Simulation summary

1. rhombohedral LaNaS2 (space group R3m), same cell size and shape as LaInS2: vdW-DF2 theoretical band gap 2.78 eV
2. MoPd3 (space group I4/mmm): PBEsol+DMFT theoretical band gap 0.00 eV
3. tetragonal hafnium(IV) silicate (HfSiO4) (space group I-4m2): LDA theoretical band gap 4.72 eV [observed: HfSiO4 (amorphous): band gap = 6.0 eV]
4. Ti6PtAu (space group Pm-3): HSE theoretical band gap 0.00 eV
5. Ba2MgS3 (space group Immm): r²SCAN theoretical band gap 2.56 eV
6. tetragonal AuGaZr4 (space group I422): WC theoretical band gap 0.00 eV
7. orthorhombic CoW (space group Pmma), (001) biaxial strain, ε∥ = +1.5%, ε⊥ = 0: GGA-PBEsol theoretical band gap 0.00 eV
8. trigonal C3SiTiV (space group P3m1), shear strain of +2.4% between the [11-20] and [1-100] directions: HSE theoretical band gap 0.00 eV
9. half-Heusler RuSbTa, +2.4% strain applied along the [001] axis: GLLB-SC theoretical band gap 1.19 eV
10. rhombohedral germanium carbide (GeC) (space group R-3m), (0001) plane strained biaxially by -1%: HSE12s theoretical band gap 0.98 eV
11. SrCuPb (space group I41md): MS0 theoretical band gap 0.00 eV
12. tetragonal SiTaZr (space group P4/nmm): HSE theoretical band gap 0.00 eV
13. cubic strontium aluminum tantalate (Sr2AlTaO6) (space group Fm-3m), same cell size and shape as Ba2AlTaO6: DD-r²SCANH theoretical band gap 6.15 eV
14. SbI3Br2Cl6 (space group P-1): MS0 theoretical band gap 1.54 eV
15. CdO (space group P42/mnm): HSE theoretical band gap 0.91 eV [observed: CdO (Fm-3m): optical gap = 2.3 eV]
16. trigonal CaGaGeH (space group P3m1), same cell size and shape as CaAlGeH: PBE0 theoretical band gap 1.58 eV